DFT results

Q: What does transition-state theory on rev-vdW-DF2//r2SCAN+rVV10 give for the reaction Mo(CO)6 → Mo(CO)5* + CO* at a full inhibitor layer of aniline (bound by aniline → C6H6N* + ½ H2; 2.7 per nm²), less one molecule per cell, on bare W(110) (1.48 nm² cell, gas at 10 Pa) (remark: not checked against measurements; an upper limit; other bonds change too; with estimated vibrations)?
A: The base-10 logarithm of the per-site net rate in s⁻¹ at 150 °C, assuming no competing reactions is 4.2, the base-10 logarithm of the per-site net rate in s⁻¹ at 250 °C, assuming no competing reactions is 4.2 and the base-10 logarithm of the per-site net rate in s⁻¹ at 350 °C, assuming no competing reactions is 4.1.

Q: What does transition-state theory on r2SCAN+rVV10 give for the reaction O-H* + Hf(NMe2)4 → O-Hf(NMe2)3* + HNMe2 (Hf(NMe2)4 = tetrakis(dimethylamido)hafnium) at a full inhibitor layer of (3-aminopropyl)triethoxysilane (bound by APTES + H* → SiC7H18NO2* + C2H6O; 1.7 per nm²) on a-HfO2 with an OH site density of 6.7 sites/nm² (lateral cell area 1.19 nm², under 10 Pa of gas) (remark: not checked against measurements; from a constrained structure, not a true saddle; one patch of a glass that a learned potential made; the separated products may be too high; the true top may be higher; with estimated vibrations)?
A: The base-10 logarithm of the per-site net rate in s⁻¹ at 150 °C, assuming no competing reactions is -14.0, the base-10 logarithm of the per-site net rate in s⁻¹ at 250 °C, assuming no competing reactions is -12.4 and the base-10 logarithm of the per-site net rate in s⁻¹ at 350 °C, assuming no competing reactions is -11.2.

Task: estimate the transition-state theory on rev-vdW-DF2//r2SCAN+rVV10 result for the reaction MoCl5 → MoCl4* + Cl* at a full inhibitor layer of CF3C2H4SH (bound by CF3C2H4SH → C3H4SF3* + ½ H2; 5.9 per nm²) on clean Mo(110) surface (lateral cell area 1.54 nm², under 10 Pa of gas) (remark: not checked against measurements; from a constrained structure, not a true saddle; the final products' energy is unknown; the top may be a constrained point on the way into the layer; with estimated vibrations).
Answer: base-10 logarithm of the per-site net rate in s⁻¹ at 250 °C, assuming no competing reactions -54.2, base-10 logarithm of the per-site net rate in s⁻¹ at 400 °C, assuming no competing reactions -42.4 and base-10 logarithm of the per-site net rate in s⁻¹ at 550 °C, assuming no competing reactions -34.8

Q: What does transition-state theory on ωB97M-V//r2SCAN+rVV10 give for the reaction [C4H10O2Si]H* + Ru(EtCp)2 → [C4H10O2Si]Ru(EtCp)* + EtCpH (Ru(EtCp)2 = bis(ethylcyclopentadienyl)ruthenium) at a full inhibitor layer of butyltrihydroxysilane (bound by Si(nBu)(OH)3 + H* → SiC4H11O2* + H2O; 2.8 per nm²), less one molecule per cell, on a-SiO2 with an OH site density of 4.1 sites/nm² (lateral cell area 1.45 nm², under 10 Pa of gas) (remark: not checked against measurements; an unconfirmed saddle; one patch of a glass that a learned potential made; the separated products may be too high; the slab has a lower form; with estimated vibrations)?
A: The base-10 logarithm of the per-site net rate in s⁻¹ at 150 °C, assuming no competing reactions is -19.0 and the base-10 logarithm of the per-site net rate in s⁻¹ at 250 °C, assuming no competing reactions is -16.0.